Computed values

- amorphous In-Ga-Zn oxide (In:Ga:Zn = 1:1:4), Ga atom (bonded to 4 O; 3.91 Å from the defect) at an O vacancy (charge +2; the missing O was bonded to 1 In, 1 Ga and 1 Zn; nearest metals Ga at 1.9 Å, In at 2.1 Å, Zn at 2.3 Å, Zn at 3.2 Å and Zn at 3.3 Å): LAK on r2SCAN geometries (remark: such values missed their lab check; a learned potential made the glass; includes a lasting rearrangement of the glass) NQCC C_Q for Ga-71 -9.7 MHz
- gaseous WOF4(AsH3), name: (arsine)tetrafluorooxotungsten: ωB97X-D3(BJ) W–O distance 1.672 Å, W–F interatomic distance (central atom to ligand) 1.864 Å, W–As distance 2.926 Å, minimum As-W-F angle 78 degrees, largest angle subtended at W by As and F 79 degrees, As–W–O interatomic angle 179 degrees
- Pca2₁ Hf0.5Zr0.5O2 with 12.5% Te on the cation sites, stress-free, one quasi-random Hf14Zr14Te4O64 cell: LDA (remark: not checked against measurements) ⟨ε∞⟩ 5.67
- GeO2/Ge(001) structure after nitridation, Ge atom (bonded to 3 O at 1.74 to 1.76 Å and 1 N at 1.84 Å; 1.6 Å into the amorphous GeO2 from the interface) in a stack: HSE06 (remark: one small model of the interface) ground-state IAO charge of Ge 1.55 e
- bare Ru(0001), reaction [C6H17NSi2]H* + Hf(NMe2)4 → [C6H17NSi2]Hf(NMe2)3* + HNMe2 (Hf(NMe2)4 = tetrakis(dimethylamido)hafnium) at a full inhibitor layer of hexamethyldisilazane (bound by SiMe3(NHSiMe3) → Si2C6H18N* + ½ H2; 1.9 per nm²), 1.57 nm² cell: r2SCAN+rVV10 (remark: other bonds change too) qB(reacting H, TS) from Bader charge analysis 0.47 e, qB(reacting Hf, TS) from Bader charge analysis 2.46 e
- β-Si3N4 [P63/m], As on Si's site, net spin 0 μB at charge -1 and 1 μB at charge -2: HISS (remark: it has rearranged away from the named sites; one charge is never the lowest (negative U); such values missed their lab check) PL FWHM (0 K, hole capture, initial charge -2) 0.61 eV
- amorphous InGaZnO4 quenched at 3 K/ps, Ga atom (bonded to 4 O; to 5 O without the defect; 1.77 Å from the defect) at an O vacancy (charge 0; the missing O was bonded to 1 In, 1 Ga and 2 Zn; nearest metals In at 1.5 Å, Ga at 1.8 Å, Zn at 2.2 Å, Zn at 2.7 Å and Ga at 3.5 Å): r2SCAN (remark: not checked against measurements; a learned potential made the glass; includes a lasting rearrangement of the glass; with the core hole its sign may differ) initial-state Ga 1s core-level shift (CLS) from the mean Ga binding energy in the defect-free film 0.25 eV, Ga 1s binding energy shift in the initial-state approximation, relative to the same atom without the defect 0.37 eV
- gaseous Zr(OH)2, name: dihydroxozirconium: binary-encounter-Bethe (BEB) theory on Hartree-Fock orbitals with an ωB97M-V threshold (remark: not checked against measurements; its ionization threshold is unsure; Hartree-Fock's electronic state may differ from DFT's; a ground state's spin is unsure) electron-impact ionisation rate coefficient for Maxwellian electrons at kT = 2 eV 1.4e-15 m³/s, electron-impact ionisation rate coefficient for Maxwellian electrons at kT = 3 eV 5.8e-15 m³/s, electron-impact ionisation rate coefficient for Maxwellian electrons at kT = 5 eV 2.2e-14 m³/s, electron-impact ionisation rate coefficient for Maxwellian electrons at kT = 10 eV 7.9e-14 m³/s
- the reaction CH3N* → CH3* + N* on Si-terminated NiSi2(111): optB88-vdW//rev-vdW-DF2 (remark: the same calculation in rev-vdW-DF2 missed its lab check) activation barrier relative to the adsorbed reactant 2.03 eV
- amorphous InGaZnO_x (In/Ga/Zn molar ratio 1/1/2), O atom (bonded to 1 In and 2 Zn; 3.94 Å from the defect) at interstitial H (charge +1; as a hydroxyl; nearest metals Ga at 2.4 Å, Ga at 2.6 Å, In at 2.8 Å, Zn at 3.1 Å and In at 3.3 Å): LAK on r2SCAN geometries (remark: such values missed their lab check; a learned potential made the glass) ¹⁷O quadrupolar coupling constant C_Q 3.51 MHz
- Cl_O defect in a-In-Ga-O (In/Ga = 1/1), at an O site originally bonded to Ga at 1.83 Å, In at 2.09 Å, In at 2.10 Å, Fermi level at the conduction band minimum, against ½Cl2 and ½O2: DD-PBE0 (remark: a learned potential made the glass; not checked against measurements; one site in one model) formation energy at charge +1 2.57 eV
- Mo/o-Hf0.5Zr0.5O2/Mo stack in short circuit ((001)-oriented Pca2_1 film, (110)-oriented metal), 8 cation planes thick, ordered alloy, bcc Mo strained to fit the film, abrupt single-domain model, polarization counted from cubic fluorite, with 1/2 O removed and 1/2 N added for each outermost cation at its top interface, polarized away from the top interface: PBEsol on r2SCAN+rVV10 geometries (remark: not checked against measurements) change in conduction band offset at the top electrode relative to the stoichiometric interface -0.10 eV
- reaction [InF4(H2O)2]⁻ + F⁻ ⇌ [InF5(H2O)]²⁻ + H2O in aqueous solution: PBE0-D3(BJ)/SMD//B3LYP-D4 with 12 explicit outer waters (remark: the same calculation in ωB97M-V/SMD missed its lab check; the method's mean absolute error on like measurements is 2.2 log units) log K for binding at 25 °C -0.8
- F-substituted, initially bare wurtzite ZnO(10-10) (8.9 O nm⁻² removed, 2 F added per O removed), reaction O(surface) + 2 HF(g) → 2 F(surface) + H2O(g), 1.34 nm² cell: HSE06//r2SCAN+rVV10 (remark: not checked against measurements) mean reaction energy between zero coverage and this coverage -1.38 eV, avg. reaction energy, initial coverage 6.0 nm⁻², final coverage as stated -0.75 eV
- Si3N4 on the polar faces of Al0.25Ga0.75N, N atom (bonded to 3 Si at 1.65 to 1.76 Å; 3.0 Å from the defect's centre; 5.5 Å into the amorphous Si3N4 from the interface at the metal face (0001) of Al0.25Ga0.75N) at an N vacancy (charge +1; 3.4 Å into the amorphous Si3N4 from the interface at the metal face (0001) of Al0.25Ga0.75N) in a stack: r2SCAN ΔSCF on HSE06 geometries (remark: atoms' shifts narrowly missed their lab check; one small model of the interface; includes this model's interface dipole) N 1s CLS vs. the mean BE in the defect-free Al0.25Ga0.75N interior 0.51 eV
- Ga DB (As_2O back-bonded) near Al2O3/GaAs(001) with Ga termination, 0.8 Å into the GaAs from interface 1, the upper cation-terminated (001) face of GaAs against Al2O3, total charge 0, reaction: Ga-H → bare Ga + H in a nearby bond: HSE06 (remark: one path at one site in one model; the bonds that change differ from those named; not checked against measurements) energy of the final state relative to the initial state 1.46 eV
- isolated Mg⁰–Nb⁰ atom pair, lowest electronic state found: scalar-relativistic r2SCAN ε_HOMO(R = 0.2 Å) -3.20 eV, ε_HOMO(R = 0.25 Å) -2.25 eV, ε_HOMO(R = 0.3 Å) -2.84 eV, ε_HOMO(R = 0.35 Å) -2.72 eV, ε_HOMO(R = 0.4 Å) -2.48 eV, ε_HOMO(R = 0.45 Å) -3.35 eV
- Si2H6_ads → SiH3SiH2_ads + H_ads on silicon-terminated Mo3Si(110): r2SCAN+rVV10//rev-vdW-DF2 (remark: the same calculation in rev-vdW-DF2 missed its lab check; the barrier may be too low, as DFT didn't follow the whole path) apparent activation energy relative to the gas-phase reactant -1.46 eV
- a-GaZnO (Ga:Zn = 1:1), Zn atom (bonded to 4 O; 3.24 Å from the defect) at an O vacancy holding one H (charge -1; as H on metal; the missing O was bonded to 1 Ga and 3 Zn; nearest metals Ga at 1.5 Å, Zn at 1.7 Å, Zn at 1.8 Å, Zn at 2.0 Å and Ga at 3.3 Å): HSE06 on r2SCAN geometries (remark: such values missed their lab check; a learned potential made the glass; metals trap two of the electrons, and in HSE06 such forms are almost never as stable as charge +1) ⁶⁷Zn quadrupolar coupling constant C_Q -32.7 MHz
- SiH3Cl adsorbed on bare anatase TiO2(101), coverage 0.86 per nm², reacted: split into SiH3 (on O) and Cl (on Ti), 1 Si-Cl bond opened: rev-vdW-DF2//r2SCAN+rVV10 (remark: not checked against measurements; other products may be lower) energy change on reactive adsorption of the gas-phase molecule (negative if exothermic) -1.01 eV
- wurtzite GaN [P63mc], vacancy of N, in its lowest form at each charge: HSE06 (remark: not checked against measurements) algebraically smallest eigenvalue of Pij, the elastic dipole tensor, in the +3 charge state with EF at the valence-band edge (positive if the crystal expands) 9.2 eV, elastic dipole tensor, middle principal component, q = +3, EF at VBM, positive if the defect expands the lattice 18.7 eV, highest principal component of the elastic dipole tensor, P_max (charge state +3, Fermi level at the valence band maximum, positive for expansion of the host) 18.7 eV
- a-Ga2O3, O atom (bonded to 3 Ga; 2.59 Å from the defect) at an O vacancy holding two H (charge 0; as two H on metals; the missing O was bonded to 4 Ga; nearest metals Ga at 1.8 Å, Ga at 2.1 Å, Ga at 2.2 Å, Ga at 2.3 Å and Ga at 3.2 Å): LAK on r2SCAN geometries (remark: such values missed their lab check; a learned potential made the glass) ¹⁷O quadrupolar coupling constant C_Q 4.48 MHz
- polar Pca21 ZrO2 containing 6.25 Y atoms per 100 cation sites and 1.56 compensating vacancies per 100 O sites (dopants successively filling adjacent cation sheets normal to [001]), stress-free, Zr30Y2O63 cell: LDA average clamped static dielectric constant 28.9, ⟨ε∞⟩ 5.40, static k value along the long a-axis at fixed strain 21.9, static dielectric constant along b at fixed strain 28.5, static k value along the polar c axis at fixed strain 36.5
- Pt (111), bare, reaction MoOF4 → MoOF3* + F*, 1.07 nm² cell: optB88-vdW//r2SCAN+rVV10 (remark: r2SCAN+rVV10 missed its lab check on barriers; its electronic state is in doubt) activation barrier from the adsorbed state 0.94 eV, transition-state energy referenced to the reactants at infinite separation 0.41 eV